r2SCAN predicts that NbV2Mo (P4/mmm) has a states at the Fermi level of 1.10 per eV per atom.

r2SCAN gives Ca₃Ag₂In₉ (Immm, #71) an elastic constant (C11) of 87.2 GPa, an elastic constant (C12) of 52.6 GPa, an elastic constant (C13) of 25.4 GPa, an elastic constant (C22) of 73.8 GPa, an elastic constant (C23) of 29.4 GPa and an elastic constant (C33) of 84.4 GPa.

r2SCAN predicts that yttrium metaborate (Ibam, #72) has a shear modulus of 61.3 GPa, a Young's modulus of 162 GPa, a Poisson ratio of 0.32, a density of 3.69 g/cm³, a hydrostatic bulk modulus of 147 GPa and a universal anisotropy index of 2.0.

r2SCAN gives AgAu₅Ga₂ (Immm, #71) an electrons per atom (filled shells, Ag 4d) of 9.9, a band centre from the Fermi level (filled shells, Ag 4d) of -4.54 eV, an electrons per atom (filled shells, Au 5d) of 9.7, a band centre from the Fermi level (filled shells, Au 5d) of -4.82 eV, an electrons per atom (filled shells, Ga 4s) of 1.4 and a band centre from the Fermi level (filled shells, Ga 4s) of -6.66 eV.

r2SCAN predicts that Sr₄Al₆MoO₁₆ (I4̄m2, #119) has a hole mass (in the ab plane) of 2.1 m_e and a hole mass (along c) of 1.9 m_e.

r2SCAN predicts that Ag2HgF5 (C2/c) has a states at the Fermi level of 0.11 per eV per atom.

r2SCAN gives Nb4Sn2C (Pbam) a states at the Fermi level per eV per atom of its element (Nb 4d) of 0.71, a states at the Fermi level per eV per atom of its element (Sn 5s) of 0.012, a states at the Fermi level per eV per atom of its element (Sn 5p) of 0.14 and a states at the Fermi level per eV per atom of its element (C 2p) of 0.048.

r2SCAN+rVV10 shifted to the HSE06 gap predicts that GaCrTe₃ (P2₁/m, #11) has a refractive index at long wavelengths of 3.45, an electronic permittivity of 11.9, a refractive index at 589 nm of 3.98, a birefringence at long wavelengths of 0.334, a birefringence at 589 nm of 1.242 and an onset of direct absorption at 1 per μm of 0.89 eV.

r2SCAN+rVV10 gives Ba₂NCl (R3m, #160) a distance to the next valence band of 0.09 eV.

r2SCAN+rVV10 shifted to the HSE06 gap gives GdYH₂Br₄ (P6̄m2, #187) an onset of direct absorption at 1 per μm of 4.80 eV, a calculated onset above band gap of 0.20 eV, an onset of direct absorption at 10 per μm of 5.49 eV, a direct absorption at 589 nm of 0.00 per μm and an efficiency of an ideal solar cell 0.5 μm thick by direct absorption of 0.0 %.

r2SCAN+rVV10 predicts that ordered PtTe₀.₅Se₁.₅ (C2/m, #12) has a shear modulus of 20.0 GPa, a Young's modulus of 50.9 GPa, a Poisson ratio of 0.27, a density of 8.62 g/cm³, a hydrostatic bulk modulus of 24.8 GPa and a universal anisotropy index of 6.2.

r2SCAN+rVV10 gives NH₄PO₂F₂ (Pnma, #62) an electron mass (along a) of 0.53 m_e, an electron mass (along c) of 0.56 m_e and an electron mass (along b) of 0.57 m_e.